PBEsol predicts that the band of the bend of OH bonded to Si (mixed with the motion of the slab's own bonds; the 3rd highest in wavenumber of 3 such; one mode per cell) at the reacting site after the step O-H* + HfCp(NMe2)3 → O-Hf(C5H5)(NMe2)2* + HNMe2 on hydroxylated (101) face of α-cristobalite SiO2 with 4.9 OH nm⁻² present as single silanols (in-plane cell area of 1.6 nm²) (remark: not checked against measurements; the product may have lower forms; rough, from few k-points) has an IIR per cell (in-plane, x + y) of 70 km/mol.
PBE0-D3(BJ)/SMD//B3LYP-D4 predicts that the wet chemical oxidation of the Si-Si bond of Si(OH)3-SiH3 (Si cluster model) with aqueous H2O2 (1 M etchant, +3 explicit H2O, multi-step oxidation) (remark: this method missed its lab check) has a maximum Gibbs energy rise from the reactants or any minimum to a later transition state at 25 °C of 88.9 kJ/mol and a log10 of the per-bond transition state theory rate in s⁻¹ at 25 °C in 1 M etchant of -2.8.